Simulation summary

At the rev-vdW-DF2 level, SiH₃SiHSiH₃_ad on the Si termination of tetragonal WSi₂(112) already bearing O adatoms at an areal density of 12.9 nm⁻² (1.24 nm² cell) (remark: the surface itself rearranges; may include a further rebuilding of the surface) shows a minimum Si-Si bond length between adsorbate and surface of 2.42 angstrom, a largest Si-H bond length inside the adsorbate of 1.59 angstrom and an adsorbate Si–Si bond length of 2.36 angstrom.